SnCeNa₂Se₄ in P2/m, #10 | r2SCAN+rVV10 | states at the Fermi level 0.93 per eV per atom
Ba2AcUO6 in P21/c | HSE06 | calculated band gap 3.89 eV
Mn₃SbP₄O₁₆ in Cm, #8 | HSE06 | calculated least direct gap 0.22 eV
ordered RuSn₀.₅Ge₀.₅ in P4/mmm, #123 | r²SCAN | volume 15.1 Å³/atom
Y3Ag2Si4 in C2/m | r²SCAN | mean interband ε2 from 800 to 2500 nm 27
γ-BeNa₂F₄ in Pnma, #62 | r²SCAN | energy of formation -3.25 eV/atom
Au₂Mg₅Ca in Immm, #71 | r²SCAN | width of hyperbolic range 0.00 eV | mean interband ε2 from 800 to 2500 nm 38
BiMgBa₂Sb in Cmc2₁, #36 | r2SCAN+rVV10 | electron density of states mass 0.46 m_e | effective density of conduction states at 300 K 7.9e+18 per cm³ | distance to the next conduction band 0.69 eV | hole mass 0.64 m_e | hole density of states mass 0.69 m_e | effective density of valence states at 300 K 1.4e+19 per cm³